PBEsol predicts that Si: the Si(001) surface with 1 B, 1 P and 1 H added, and 1 Si removed, structure a29150 has an E_rel (start = 0) of 0.12 eV.